- MgY2Se3(001) surface (I4/mmm, no. 139), 8.6-Å-thick slab: r2SCAN density of states within about 0.2 eV of the Fermi energy 0.545 states/eV per atom
- TaNbMoP3 (P3m1, no. 156): N12-SX density of states within about 0.4 eV of the Fermi energy 0.287 states/eV per atom